harmonic transition-state theory on optB88-vdW//rev-vdW-DF2 gives the reaction CH3CH2CH3* → CH3CH2CH2* + H* on Al/Rh-terminated RhAl(110) (remark: the same calculation in rev-vdW-DF2 missed its lab check on barriers) a log10 of the forward rate constant in s⁻¹ (200 °C) of 3.3, a log10 of the forward rate constant in s⁻¹ (300 °C) of 4.9, a log10 of the forward rate constant in s⁻¹ (400 °C) of 6.0, a log10 of the backward rate constant in s⁻¹ (300 °C, per site at unit coverages) of 8.2 and a log10 of the reaction probability per collision from the gas (300 °C) of -6.8.
PBE0-D3(BJ)//ωB97X-D3(BJ) gives the gas-phase dissociative ionization e⁻ + GeMeF2 → GeMeF + F⁺ + 2 e⁻ (remark: not checked against measurements) a thermochemical threshold energy at 0 K of 21.29 eV.
r²SCAN+rVV10 gives antipolar orthorhombic (Pbca) ZrO2 doped with 6.25 cat.% Er, charge-compensated by oxygen vacancies on 1.56% of the O sites (stress-free, one quasi-random Zr30Er2O63 cell) (remark: not checked against measurements; 4f levels left out) a computed band gap (counting any defect levels) of 3.81 eV.
ωB97M-V with measured sublimation enthalpies gives the reaction Ru(acac)3(g) + 9/2 N2H4(g) → Ru(s) + 9 HCN(g) + 6 CO(g) + 15 H2(g) (acac: acetylacetonate) (remark: this method missed its lab check) a reaction enthalpy at 298 K of 13.46 eV.
r²SCAN with semicore states predicts that a Ga atom (bonded to 4 O at 1.83 to 1.88 Å) in reduced-density amorphous InGaZnO4 (ρ = 5.53 g cm⁻³) (defect-free, quenched sample 3) (remark: such values missed their lab check; a learned potential made the glass; the sign means little, as η is near 1) has a quadrupole coupling C_Q of ⁷¹Ga of -13.4 MHz.
DFT-r2SCAN gives wurtzite-type AlN with zinc substituted on 16.7% and hafnium on 16.7% of the cation sites ((0001) film at -3% biaxial strain, one quasi-random Al32Zn8Hf8N48 cell, single domain) (remark: the same calculation in r2SCAN+rVV10 missed its lab check) a piezoelectric constant d33,f of a clamped film (along its normal) of 3.85 pm/V.
RPBE + defect scattering theory gives Se(W) in tungsten (W) [Im-3m, cubic] (remark: spin-orbit coupling would change it) a residual resistivity in the dilute limit of 9.59 μΩ cm per at.%.
harmonic transition-state theory on r²SCAN+rVV10//rev-vdW-DF2 predicts that the decomposition of surface-bound RhH(CO)3 to surface-bound Rh(CO)3 and hydrogen adatom on Rh(111) (remark: the same calculation in rev-vdW-DF2 missed its lab check on barriers; the slab's lower magnetic state isn't used) has a log10 of the forward rate constant in s⁻¹ (200 °C) of 12.1, a log10 of the forward rate constant in s⁻¹ (300 °C) of 12.2, a log10 of the forward rate constant in s⁻¹ (400 °C) of 12.3 and a log10 of the backward rate constant in s⁻¹ (300 °C, per site at unit coverages) of 8.7.
ωB97M-V without VV10//ωB97X-D3(BJ) gives gaseous NiClBr (name: bromochloronickel) (remark: not checked against measurements) a mean static electronic polarizability of 9.57 Å³.
transition-state theory on rev-vdW-DF2//r²SCAN+rVV10 predicts that the ligand transfer O* + SO2Cl2 → O-SO2Cl* + Cl*, which hands Cl to a top Hf atom (originally bonded to 5 O) on bare amorphous HfO2 surface (1.19 nm² cell) (remark: not checked against measurements; one patch of a glass that a learned potential made; this method's largest rise lies between other states) has a log10 of the rate of crossing the barrier in s⁻¹ (from the gas at 1 Torr, per free site, 150 °C) of 4.6, a log10 of the rate of crossing the barrier in s⁻¹ (from the gas at 1 Torr, per free site, 250 °C) of 3.8, a log10 of the rate of crossing the barrier in s⁻¹ (from the gas at 1 Torr, per free site, 350 °C) of 3.2, a log10 of the rate constant of crossing the barrier in s⁻¹ (from the adsorbed state, 150 °C) of 7.9, a log10 of the rate constant of crossing the barrier in s⁻¹ (from the adsorbed state, 250 °C) of 8.6 and a log10 of the rate constant of crossing the barrier in s⁻¹ (from the adsorbed state, 350 °C) of 9.2.
ωB97M-V//PBE0-D3(BJ) predicts that the gas-phase reaction OsO4 → OsO3 + O (remark: not checked against measurements; unsure, as CCSD(T) disagrees) has a bond dissociation enthalpy at 298 K of 390.2 kJ/mol, a Gibbs energy of reaction at 298 K and 1 bar of 343 kJ/mol, a Gibbs energy of reaction at 500 K and 1 bar of 311 kJ/mol and a Gibbs energy of reaction at 700 K and 1 bar of 278 kJ/mol.
DFT-r2SCAN predicts that CaMgPb [Pnma, orthorhombic] (axes b < a < c) has a lattice constant a of 7.934 Å, a lattice constant b of 4.727 Å and a lattice constant c of 8.881 Å.
r²SCAN-D4//ωB97X-D3(BJ) predicts that the formation of the NbH3⁺/O⁻ ion pair in electron collisions with free Nb(O)H3 molecules (remark: not checked against measurements) has a thermochemical threshold energy at 0 K of 14.67 eV.
PBEsol on HSE06 geometries predicts that W(Si) in silicon (Si) (charge 0, spin 1, about Td symmetry, nucleus: W with 4 Si at 2.44 to 2.45 Å, part of the defect and with the most spin) has a net spin on the atom (in its Voronoi cell) of 1.353 electrons.
r²SCAN+rVV10 gives HNMe2 adsorbed on bare α-quartz SiO2(0001), closed by siloxane bridges (coverage 0.70 per nm², intact) a deformation energy of the surface of 0.00 eV, a deformation energy of the adsorbate of 0.00 eV, an interaction energy of the deformed adsorbate and surface of -0.31 eV and a nonlocal dispersion term of the adsorption energy of -0.19 eV.
transition-state theory on HSE06-D3(BJ)//r²SCAN+rVV10 gives the reaction [C2H3O2]* + Ru(tmm)(CO)3 → [C2H3O2]Ru(tmm)(CO)2* + CO (Ru(tmm)(CO)3 = tricarbonyl(trimethylenemethane)ruthenium) at a full inhibitor layer of acetic acid (bound by AcOH + OH* → C2H3O2* + H2O; 5.7 per nm²), less one molecule per cell, on wurtzite CoO(0001) with 5.7 bridging OH per nm² (a model of native cobalt oxide) (1.40 nm² cell, gas at 10 Pa) (remark: not checked against measurements; an unconfirmed saddle; with estimated vibrations) a log10 of the rate constant of the reaction from the adsorbed state in s⁻¹ (250 °C) of -14.9.
r²SCAN-D4//ωB97X-D3(BJ) gives the gas-phase dissociative ionization e⁻ + PH2(OSiMe3) → PH(OSiMe3)⁺ + H + 2 e⁻ (remark: not checked against measurements) a thermochemical threshold energy at 0 K of 10.69 eV.
transition-state theory on optB88-vdW//r²SCAN+rVV10 predicts that the reaction N-H* + Ti(NMe2)4 → N-Ti(NMe2)3* + HNMe2 (Ti(NMe2)4 = tetrakis(dimethylamido)titanium) at a full inhibitor layer of acetic acid (bound by AcOH + NH2* → C2H3O2* + NH3; 4.3 per nm²), less one molecule per cell, on amorphous Si3N4 with 4.3 NH2 and 4.3 NH per nm² (1.16 nm² cell, gas at 10 Pa) (remark: not checked against measurements; from a constrained structure, not a true saddle; its edge-sharing tetrahedra may be unusually reactive; one patch of a glass that a learned potential made; the slab has a lower form; with estimated vibrations) has a log10 of the net rate per site in s⁻¹, ignoring competing reactions (150 °C) of -2.2, a log10 of the net rate per site in s⁻¹, ignoring competing reactions (250 °C) of -2.6 and a log10 of the net rate per site in s⁻¹, ignoring competing reactions (350 °C) of -2.8.
r²SCAN on r²SCAN+rVV10 geometries predicts that a self-supporting (101)-cut sheet of tetragonal anatase (I41/amd) TiO2 made up of 4 layers of cations (bare) (remark: not checked against measurements) has a surface energy (mean of both faces) of 0.67 J/m2 and a magnitude of the difference between its faces' vacuum levels of 0.00 eV.
r²SCAN+rVV10 predicts that a 2-atom Rh cluster on bare bixbyite In2O3(111) (lowest form found, including any reaction with the surface) (remark: this method missed its lab check; it reacts with the surface, and a lower structure may well be missing) has a binding energy per atom against isolated adatoms (positive if bound) of 0.60 eV, an energy per atom relative to the bulk metal of 2.25 eV and a binding energy per atom against free atoms (positive if bound) of 3.53 eV.
r²SCAN+rVV10 with HSE06 band edges gives Ta(i) in ordered In0.75Al0.25As [P-43m, cubic] (an ordered alloy) (remark: a lower state may be missing; spin-orbit coupling matters here, and is left out; less sure for a partly filled d or f shell; a charge may not be stable; an unsure finite-size correction) a transition level above valence band (+5/+4) of 0.08 eV and a transition level below conduction band (+5/+4) of 0.96 eV.
PBEsol on HSE06 geometries gives an O vacancy with added 2 H (charge +2; 0.9 Å into the monoclinic HfO2 from the interface; nearest its centre are H at 1.0 Å, O at 1.8 Å and Hf at 1.9 Å) in a stack of m-HfO2(001) on a-SiO2 (remark: atoms' shifts narrowly missed their lab check; one small model of the interface) an initial-state O 1s binding-energy shift caused by the defect (one atom 4.6 Å from the defect's centre) of 0.48 eV.
r²SCAN-D4//ωB97X-D3(BJ) gives the gas-phase dissociation SiFCl2 → SiFCl + Cl (remark: not checked against measurements) a bond dissociation energy at 0 K of 3.08 eV.
DFT-r2SCAN gives an O atom (bonded to 3 Ga at 1.86 to 1.91 Å) in amorphous Ga2O3 (defect-free, quenched sample 3) (remark: such values missed their lab check; a learned potential made the glass) a quadrupole coupling C_Q of ¹⁷O of 6.40 MHz and a field-gradient asymmetry η of 0.17.